First-principles data

Li5PTe (space group P4/mmm) | HSE06 | calculated smallest direct gap 2.393 eV
In2GaPAs2 (space group Pm) | CAM-B3LYP | calculated smallest direct gap 2.954 eV | median energy of the optical transitions 7.030 eV
Ga5PAs2Sb2 (space group I-4m2) | HSEsol | calculated smallest direct gap 0.744 eV | hole mass (harmonic mean over directions) 0.115 m_e
Sn2SeTe, sheet, biaxial in-plane strain ε = +1.2% | HSE12 | calculated smallest direct gap 1.112 eV